| crystal | case | functional | remark | result |
|---|---|---|---|---|
| interstitial H in the near-interface region of the HfO₂/Ga-terminated GaAs(001) system | 0.1 Å into the amorphous HfO2 from interface 2, the lower cation-terminated (001) face of GaAs against HfO2, bonded to 1 O at charge +1, bonded to 1 Ga + 1 Hf at charge -1 | TASK | one site in one model; the same calculation in HSE06 missed its lab check | E(+1/-1) − EV, with EV of GaAs 0.89 eV |
| interstitial O near the interface of Al2O3 on Ga-terminated GaAs(001) | 0.7 Å into the GaAs from interface 2, the lower cation-terminated (001) face of GaAs against Al2O3, bonded to 4 Al at charge 0, bonded to 2 Al at charge -2 | hybrid DFT (HSE06) | one site in one model; the defect moves or rebonds away from this site; its depth differs with its charge; this method missed its lab check | E(0/-2) − EV, with EV of GaAs 0.80 eV; energy from the 0/-2 defect transition level up to the GaAs CBM 0.44 eV; ε(0/-2) − E_VBM, a-Al₂O₃ 3.56 eV; conduction band minimum of amorphous Al₂O₃ minus the (0/-2) charge transition level 1.88 eV |
| V_As near the interface of coherently strained Al₀.₂₅Ga₀.₇₅As on GaAs(001) | 0.7 Å into the GaAs from interface 1, site bonded to 4 Ga | DFT (r2SCAN) | one site in one model; a metastable level in HSE06; the defect moves or rebonds away from this site; not converged with the cell's size; the same calculation in HSE06 missed its lab check | E(-1/-2) − EV, with EV of GaAs 0.77 eV; E(-2/-3) − EV, with EV of GaAs 0.51 eV |